| Compound | Case | Theory | Remark | Quadrupole coupling C_Q of ⁶⁷Zn [MHz] |
|---|---|---|---|---|
| amorphous InGaZnO4 | Zn atom (bonded to 5 O; 3.81 Å from the defect) at an O vacancy (charge 0; the missing O was bonded to 2 In, 1 Ga and 1 Zn; nearest metals Ga at 1.4 Å, In at 2.0 Å, Zn at 2.5 Å, In at 2.7 Å and Zn at 3.2 Å) | LAK on r²SCAN geometries | such values missed their lab check; a learned potential made the glass | 41.2 |